Calculated properties

Migration of the carbon interstitial in Os [No. 194] was studied in PBEsol on rescaled r2SCAN geometries (remark: the same calculation in r2SCAN missed its lab check on diffusivities), where its migration barrier for 3D diffusion without ZPE correction equals 1.76 eV and its E_m for 3D diffusion (incl. r2SCAN ZPE) equals 1.75 eV.
Migration of the hydrogen interstitial in TiTaN2 [No. 141] was studied in r²SCAN (remark: not checked against measurements; the real crystal is probably full of vacancies, unlike this ideal one), where its migration barrier for 3D diffusion without ZPE correction equals 1.02 eV and its 3D migration energy barrier E_m with zero-point correction equals 0.97 eV.
Within PBEsol on rescaled r2SCAN geometries, migration of the iodine interstitial in TaN [No. 187] (in its equilibrium configuration I kicks out a host N atom and occupies its site) (remark: not checked against measurements; the small cell strains the interstitial, raising its energy; the small cell strains the saddle, raising its energy; a lower path may have been missed) is found to have a migration barrier for 3D diffusion without ZPE correction of 6.98 eV and an E_m for 3D diffusion (incl. r2SCAN ZPE) of 6.97 eV.
Within r2SCAN+rVV10 on rescaled r2SCAN geometries, Ar migration by the interstitial mechanism in RhSi [Pnma] (at rest Ar takes a site of Si and pushes that atom out) (remark: not checked against measurements; the small cell strains the interstitial, raising its energy; the small cell strains the saddle, raising its energy; a lower path may have been missed) is found to have a migration barrier for 3D diffusion without ZPE correction of 1.79 eV and an E_m for 3D diffusion (incl. r2SCAN ZPE) of 1.77 eV.
Within RPBE on rescaled r2SCAN geometries, Ar migration by the interstitial mechanism in Ti2AlC [P63/mmc] (on the way Ar takes a site of Al and pushes that atom out) (remark: not checked against measurements; one hop wasn't confirmed by a DFT saddle, so a barrier may be higher; a lower path may have been missed) is found to have a migration barrier for 3D diffusion without ZPE correction of 5.62 eV and an E_m for 3D diffusion (incl. r2SCAN ZPE) of 5.62 eV.
Within RPBE on rescaled r2SCAN geometries, migration of the argon interstitial in AuAl2 [No. 225] (via a kick-out step in which Ar replaces a lattice Al atom) (remark: not checked against measurements) is found to have a migration barrier for 3D diffusion without ZPE correction of 0.31 eV and an E_m for 3D diffusion (incl. r2SCAN ZPE) of 0.30 eV.
Migration of the chlorine interstitial in NbC [No. 225] (in its equilibrium configuration Cl kicks out a host C atom and occupies its site) was studied in PBEsol on rescaled r2SCAN geometries (remark: not checked against measurements; the small cell strains the interstitial, raising its energy; the small cell strains the saddle, raising its energy; a lower path may have been missed; reaching this path from the most stable site may cost more), where its migration barrier for 3D diffusion without ZPE correction equals 4.06 eV and its E_m for 3D diffusion (incl. r2SCAN ZPE) equals 4.06 eV.
Within RPBE on rescaled r2SCAN geometries, migration of the argon interstitial in W [No. 229] (remark: not checked against measurements; the small cell strains the interstitial, raising its energy; the small cell strains the saddle, raising its energy) is found to have a migration barrier for 3D diffusion without ZPE correction of 0.29 eV and an E_m for 3D diffusion (incl. r2SCAN ZPE) of 0.27 eV.